Calculated properties

Q: What does r2SCAN give for the (110) surface plane of Cr3NNb3 (Fd-3m) (outermost layer a half-occupied layer of Cr, subsurface Nb2Cr3N)?
A: The electron work function is 3.86 eV.

Q: What does r2SCAN give for the (10-10) surface plane of IrO6SrTe (P312) (outermost layer Te, subsurface 2 O, from the bulk band edges)?
A: The CBM depth below vacuum is 4.67 eV.

Task: estimate the r2SCAN with HSE06 band edges result for N replacing O in O6SnTi2 (P-31m).
Answer: 0–0 transition energy for hole capture starting from charge state -1 1.89 eV, Franck-Condon shift dFC for capture of a hole by a center of charge -1 1.01 eV, ⟨ħω⟩ (h⁺ capture, initial q = -1) 61 meV, lower limit on the Huang–Rhys factor for hole capture by a center of charge -1 16.5, classical barrier ΔEb for non-radiative hole capture in the -1 charge state 0.19 eV and PL band maximum ħω_max for radiative capture of a VBM hole in charge state -1 0.88 eV

Q: What does r2SCAN+rVV10 give for the (110) surface plane of Ba2S4Sn (Ama2) (outermost layer S, subsurface S and S)?
A: The filled surface-state level above Ev is 0.14 eV and the isotropic part of the surface stress tensor (positive for tension) is 0.5 N/m.

Task: estimate the r2SCAN with HSE06 band edges result for a Si self-interstitial in O6Si2Ti (C2/c).
Answer: E(2+/+) - E_VBM 3.48 eV and E_CBM - E(2+/+) 1.74 eV

Q: What does r2SCAN+rVV10 with HSE06 band edges give for La on Ba's site in BaCuScTe2Se (Cmcm) (in the growth that favours it most) (remark: further charges may be stable)?
A: The E_form (EF at midgap) is 0.51 eV.

Q: What does r2SCAN give for a statistically disordered mixed crystal of Gd2Si0.875Ge0.125O5 (P21/c)?
A: The mean nearest-neighbor Si–O bond distance is 1.63 Å and the mean nearest-neighbor Ge–O bond distance is 1.74 Å.

Task: estimate the r2SCAN+rVV10 with HSE06 band edges result for Al replacing Sn in 4H-S2Sn (in the growth that favours it most).
Answer: E_form (EF at midgap) 0.87 eV

Task: estimate the r2SCAN+U result for the (010) surface plane of Fe3O14P4Sr (P21/c) (outermost layer O (out of FeO2), subsurface O, P, O, FeO (out of FeO2) and O).
Answer: surface energy γ 0.77 J m-2

Task: estimate the r2SCAN result for trirutile-type MgO6Ta2.
Answer: cohesive energy Ec including the spin-orbit interaction 6.89 eV per atom

Q: What does r2SCAN+rVV10 give for the (010) surface plane of C2H10CdCl4N2 (P21/c) (outermost layer HCl, subsurface H, from the bulk band edges)?
A: The CBM depth below vacuum is 3.06 eV.

Task: estimate the r2SCAN result for the (001) surface plane of AlGd2Ge2 (C2/c) (outermost layer Al, subsurface Gd and, on the other side, outermost layer Gd, subsurface 2 Ge).
Answer: γ_avg 1.31 J m-2 and isotropic part of the mean tensile surface stress 1.3 N/m

Task: estimate the r2SCAN result for the (311) surface plane of cubic Laves phase Ir2Tm (outermost layer a half-occupied layer of Ir, subsurface Tm).
Answer: surface energy γ 2.18 J m-2

Task: estimate the HSE06 result for Ar_i migration in ordered zinc blende As2GaIn (q=0) (remark: In r2SCAN, at the highest saddle, a mostly filled level lies 0.19 eV above the host's conduction edge, so with that method's gap the defect may not hold this charge there).
Answer: migration energy in the (0 0 1) plane 0.87 eV

Q: What does r2SCAN with HSE06 band edges give for Mg on In's site in Sr2InTaO6 (I4/m) (remark: further charges may be stable; The perfect crystal gains by a distortion that a defect or a carrier set off in another calculation, so it is probably unstable at 0 K, and these numbers are for the undistorted form)?
A: The E(0/-) - E_VBM is 1.01 eV and the E_CBM - E(0/-) is 4.88 eV.

Q: What does r2SCAN with HSE06 band edges give for F replacing S in AsCuGeS (R3m) (in the growth that favours it most)?
A: The defect formation energy at the valence band maximum (q = +1) is 0.77 eV, the defect formation energy at the valence band maximum (q = 0) is 1.14 eV and the defect formation energy at the valence band maximum (q = -1) is 1.57 eV.